Simulation summary

RPBE//r2SCAN+rVV10 gives the reaction C2H5S* + H2 → C2H6S + H* at a full inhibitor layer of diethyl sulfide (bound by Et2S → C2H5S* + C2H5*; 2.6 per nm²) on bare Mo(110) (1.54 nm² cell) (remark: r2SCAN+rVV10 missed its lab check on layers' densities and losses; the reference surface relaxed to a lower form; the saddle may be that of another motion) a ΔE‡ (from the adsorbed state) of 0.80 eV, a transition-state energy relative to the separated reactants of 0.76 eV and a largest on-path barrier, referenced to a local minimum along the path of 1.70 eV.
ωB97M-V//r2SCAN+rVV10 gives the reaction O-H* + InMe3 → O-InMe2* + CH4 (InMe3 = trimethylindium) on OH-terminated amorphous SiO2 (4.1 OH nm⁻²) (surface cell area 1.45 nm²) (remark: r2SCAN+rVV10 missed its lab check on barriers; one patch of a glass that a learned potential made; the slab has a lower form) a ΔE‡ (from the adsorbed state) of 0.44 eV and a transition-state energy relative to the separated reactants of -0.41 eV.
RPBE//r2SCAN+rVV10 gives the reaction Si2H6(g) + H* → Si2H5* + H2(g) (exchange with a surface group; the molecule's Si atom gives one of its own H atoms to the leaving group, and takes the surface's) at a surface Ge atom next to Ge on Si(001)-(2×1)-H surface (2.36 nm² supercell) (remark: not checked against measurements) a transition-state energy relative to the adsorbed state of 1.91 eV, a transition-state energy relative to the separated reactants of 2.30 eV, an Eb,rev referenced to the adsorbed products of 2.19 eV and an overall reaction barrier, maximum energy rise from any state to a subsequent state, including product desorption of 2.30 eV.
HSE06-D3(BJ)//r2SCAN+rVV10 gives the reaction PCl3 → PCl2* + Cl* on pristine Ge(100) with tilted dimers in a p(2×2) arrangement (surface cell area 1.28 nm²) (remark: r2SCAN+rVV10 missed its lab check on barriers; a lower path may exist) a ΔE‡ (from the adsorbed state) of 0.42 eV and a transition-state energy relative to the separated reactants of -0.67 eV.
ωB97M-V//r2SCAN+rVV10 with a CCSD(T) cluster correction predicts that the reaction H* + H* → H2(g) (recombinative desorption) with one atom from each of two neighbouring top atoms that aren't dimerised (SiH-H and GeH-H) on Si(001)-(2×1)-H surface (2.36 nm² supercell) (remark: r2SCAN+rVV10 missed its lab check on barriers; a lower path may exist) has a forward activation energy of 2.65 eV and an Eb,rev referenced to the adsorbed products of 2.59 eV.
r2SCAN+rVV10 predicts that the reaction Si-O + NH3 → Si-NH2 + H-O of one molecule with one Si-O bond in amorphous silicon oxycarbide with 9% C and no H (modelled as Si42C10O64) (at the bond with the lowest transition state found) (remark: barely checked against measurements; the glass is a bond-switching model; probably about 0.2 eV too low, to judge by coupled cluster on molecules; includes the molecule's move from another atom, where it may react more easily) has an activation barrier ΔE‡ referenced to the molecule's most stable precursor state at the bond of 0.74 eV.
RPBE//r2SCAN+rVV10 predicts that the etch step (*N)SiF3 + HF(g) + NH3(g) → *NH + NH3(g) + SiF4(g) (HF breaking the last Si-N back bond, with NH3 as the proton's relay; once the site has reacted with 2 HF; the site also has a dative bond) on β-Si3N4(0001) with 6.0 NH2 and 6.0 NH per nm² (1.50 nm² cell) (remark: r2SCAN+rVV10 missed its lab check on barriers; the reference surface relaxed to a lower form) has a ΔE‡ relative to the adsorbed state of 0.87 eV, a transition-state energy relative to the separated reactants of 0.28 eV, a reverse barrier height referenced to the adsorbed products of 1.36 eV and an overall activation energy with desorption included, taken as the largest climb from any state to a later one of 0.87 eV.
optB88-vdW//r2SCAN+rVV10 gives the reaction O-H* + AlMe3 → O-AlMe2* + CH4 (AlMe3 = trimethylaluminium) on amorphous HfO2 with 6.7 OH per nm² (1.19 nm² cell) (remark: r2SCAN+rVV10 missed its lab check on barriers; one patch of a glass that a learned potential made) a ΔE‡ (from the adsorbed state) of 0.36 eV and a transition-state energy relative to the separated reactants of -1.22 eV.
r2SCAN+rVV10 predicts that the reaction Si-F + H2O → Si-OH + HF of one molecule with one Si-F bond in amorphous Si36F8O68 representing fluorosilicate glass (SiOF) with 7 at.% F (at the bond site of the lowest-energy saddle point identified) (remark: barely checked against measurements; the glass is a bond-switching model; probably about 0.2 eV too low, to judge by coupled cluster on molecules) has an activation barrier ΔE‡ referenced to the molecule's most stable precursor state at the bond of 0.38 eV.
RPBE//r2SCAN+rVV10 gives the reaction HfCp(NMe2)3 → C11H22HfN3* + H* (by C-H scission; HfCp(NMe2)3 = (cyclopentadienyl)tris(dimethylamido)hafnium) on Cu (111), bare (surface cell area 0.88 nm²) (remark: r2SCAN+rVV10 missed its lab check on barriers; crowded by its periodic images) a ΔE‡ (from the adsorbed state) of -0.82 eV.
r2SCAN+rVV10 gives the etch step *InF2 + *O + HF(g) + HF(g) → *InF2-F + *O-H + HF(g) (HF splitting its H-F bond over InF2 and O, with a second HF as the proton's relay) on fluorinated bixbyite In2O3(111) at a bridging F coverage of 3.4 nm⁻² (cell area 1.78 nm²) (remark: not checked against measurements; no saddle was found; the barrier from the intact adsorbed state is unknown) a forward barrier from the starting geometry of the path of 0.00 eV and an effective barrier (largest energy rise from an earlier to a later state along the pathway, including desorption) of 0.72 eV.
optB88-vdW//r2SCAN+rVV10 gives the reaction BuSH → SBu* + H* (by S-H scission, on the surface's metal atoms; BuSH = butanethiol) on W(110) with a (2×1) overlayer of 0.5 ML O in threefold hollow sites (surface cell area 1.13 nm²) (remark: r2SCAN+rVV10 missed its lab check on barriers) a ΔE‡ (from the adsorbed state) of 0.41 eV and a transition-state energy relative to the separated reactants of -0.92 eV.
r2SCAN+rVV10 gives the reaction Si2H6(g) → Si2H5* + H* (dissociative adsorption) at the two atoms of one dimer (bare Si and bare Si) on clean (2×1)-reconstructed Si0.25Ge0.75(001) (2.51 nm² supercell) (remark: this method missed its lab check on barriers; one random arrangement of the alloy) a transition-state energy relative to the adsorbed state of 0.13 eV, a transition-state energy relative to the separated reactants of -0.39 eV, a ΔE‡_rev of 2.08 eV and an overall energy barrier (largest rise from any state to a later one) of 0.13 eV.
rev-vdW-DF2//r2SCAN+rVV10 gives the reaction O-H* + MoCl5 → O-MoCl4* + HCl on hydroxylated m-ZrO2(-111) with 4.5 bridging OH/nm² (surface cell area 1.33 nm²) (remark: r2SCAN+rVV10 missed its lab check on barriers; a lower path may exist; includes a rearrangement of the surface) a ΔE‡ (from the adsorbed state) of 1.10 eV.
rev-vdW-DF2//r2SCAN+rVV10 gives the reaction Zn(CH3)2(g) + H* → ZnCH3* + CH4(g) (exchange with a surface group; the molecule's C atom bonds to the surface group's H atom, and the rest of the molecule stays on the surface) at a surface P atom on H-covered In0.5Ga0.5P(001)-2×2 (a single H on every dimer, surface cell of 1.28 nm²) (remark: not checked against measurements; one random arrangement of the alloy) a transition-state energy relative to the adsorbed state of 0.93 eV, a transition-state energy relative to the separated reactants of 0.48 eV, an Eb,rev referenced to the adsorbed products of 1.65 eV and an overall reaction barrier, maximum energy rise from any state to a subsequent state, including product desorption of 0.93 eV.
r2SCAN+rVV10 predicts that the reaction NH2* + H* → NH3(g) (recombinative desorption) at two neighbouring top atoms (Ga-NH2 and Ga-H) on otherwise H-covered GaN(0001), with one Sc atom in the nearest like top site that isn't bonded to the site (H on three top atoms in four, 1.05 nm² cell) (remark: this method missed its lab check on barriers; the surface rearranged as it relaxed) has a forward activation energy of 2.27 eV, an Eb,rev referenced to the adsorbed products of 0.27 eV and an overall reaction barrier, maximum energy rise from any state to a subsequent state, including product desorption of 3.05 eV.
ωB97M-V//r2SCAN+rVV10 gives the reaction C4H12NOSi* + H* → C4H13NOSi at a full inhibitor layer of bis(dimethylamino)dimethylsilane (bound by SiMe2(NMe2)2 + H* → SiC4H12N* + C2H7N; 1.8 per nm²) on OH-terminated amorphous Al2O3 (7.2 OH nm⁻²) (surface cell area 1.11 nm²) (remark: r2SCAN+rVV10 missed its lab check on layers' densities and losses; one patch of a glass that a learned potential made; the slab has a lower form) a barrier height of 0.55 eV, a reaction energy ΔE, products in the adsorbed state of 0.39 eV, an E_rxn, separated final state of 1.78 eV and a product desorption energy of 1.39 eV.
r2SCAN+rVV10 gives the etch step (*C)3SiH + H2O(g) → (*C)2SiH(OH) + *CH (H2O breaking the Si-C back bond) on 4H-SiC(0001), with one H on each top Si atom (0.98 nm² cell) (remark: this method missed its lab check on barriers; on the hexagonally stacked one of this polytype's two terraces) an intrinsic activation barrier (referenced to the adsorbed reactants) of 2.32 eV, a transition-state energy relative to the separated reactants of 2.22 eV, a backward activation energy Ea,b of 1.32 eV and an overall energy barrier (largest rise from any state to a later one) of 2.32 eV.
r2SCAN+rVV10 predicts that the etch step *Sr + *OH + HCl(g) → *Sr-Cl + H2O(g) (HCl turning OH into H2O, with its Cl going to Sr) on hydroxylated tetragonal SrTiO3(001), SrO-ended, with 3.3 OH that bridge two Sr and 3.3 lattice OH per nm² (1.21 nm² supercell) (remark: not checked against measurements; no saddle was found; the surface is metastable, as it has a lower form) has a barrier height measured from the initial state of the reaction path of 0.00 eV.
RPBE//r2SCAN+rVV10 gives the reaction Ni(CO)4 → Ni(CO)3* + CO* (dissociative adsorption) on bare Ir(111) facet (1.02 nm² supercell) (remark: r2SCAN+rVV10 missed its lab check on barriers) a transition-state energy relative to the adsorbed state of 0.02 eV, a transition-state energy relative to the separated reactants of -1.84 eV and a ΔE‡_rev of 0.53 eV.